Simulation summary

According to r²SCAN, a monoclinic La₂Cu₂O₅(100) slab [C2/m] (6.1-Å-thick slab) has an average nearest-neighbor distance of 2.007 angstrom, a film thickness t from the outermost nuclear positions of 4.323 angstrom and a smallest interatomic separation of 1.872 angstrom.
At the r²SCAN level, a tetragonal Ta₃WMn₂(101) slab [P4/mmm] (11.7-Å-thick slab) shows an average nearest-neighbor distance of 2.649 angstrom, a film thickness t from the outermost nuclear positions of 11.22 angstrom and a smallest interatomic separation of 2.574 angstrom.
According to r²SCAN, a cubic GaAlGe(110) slab [F4̄3m] (8.8-Å-thick slab) has an average nearest-neighbor distance of 2.679 angstrom, a film thickness t from the outermost nuclear positions of 7.079 angstrom and a smallest interatomic separation of 2.642 angstrom.
According to r²SCAN, an orthorhombic TaV₅W₆(001) slab [Immm] (19.6-Å-thick slab) has an average nearest-neighbor distance of 2.633 angstrom, a film thickness t from the outermost nuclear positions of 17.48 angstrom and a smallest interatomic separation of 2.579 angstrom.
According to r²SCAN, a tetragonal TaSn₂(101) slab [I4/mcm] (6.5-Å-thick slab) (remark: doubtful: the cells may differ in a second way, such as a distortion that only some of them made, so their differences needn't come from the stated change) has an average nearest-neighbor distance of 2.809 angstrom, a film thickness t from the outermost nuclear positions of 5.093 angstrom and a smallest interatomic separation of 2.787 angstrom.
At the r2SCAN+D3(BJ) level, a sheet of ScOBr [Pmmn] (3 layers) shows an average nearest-neighbor distance of 2.266 angstrom.
At the r²SCAN level, the (110) surface of RhAl8 [I4/mmm] (11.9 Å film) shows an average nearest-neighbor distance of 2.710 angstrom, a film thickness t from the outermost nuclear positions of 10.12 angstrom and a smallest interatomic separation of 2.683 angstrom.
According to GGA-PBEsol, a monoclinic Gd₂OS₂(110) slab [P2₁/c] (10.6-Å-thick slab) has an average nearest-neighbor distance of 2.385 angstrom, a film thickness t from the outermost nuclear positions of 9.860 angstrom and a smallest interatomic separation of 2.075 angstrom.
At the GGA-PBEsol level, a tetragonal AgCuSn(100) slab [I4/mmm] (4.1-Å-thick slab) shows an average nearest-neighbor distance of 2.572 angstrom, a film thickness t from the outermost nuclear positions of 3.542 angstrom and a smallest interatomic separation of 2.495 angstrom.
At the r²SCAN level, the (100) surface of CoAuCu4Sn6 [C2/m] (18.7 Å film) shows an average nearest-neighbor distance of 2.562 angstrom, a film thickness t from the outermost nuclear positions of 17.76 angstrom and a smallest interatomic separation of 2.476 angstrom.
According to HSE, a rhombohedral NaLuSe₂(112̄0) slab [R3̄m] (10.0-Å-thick slab) has an average nearest-neighbor distance of 2.781 angstrom, a film thickness t from the outermost nuclear positions of 8.303 angstrom and a smallest interatomic separation of 2.676 angstrom.
At the r²SCAN level, the (100) surface of Y2RhAl4Ge2 [I4/mmm] (4.2 Å film) shows an average nearest-neighbor distance of 2.634 angstrom, a film thickness t from the outermost nuclear positions of 2.793 angstrom and a smallest interatomic separation of 2.506 angstrom.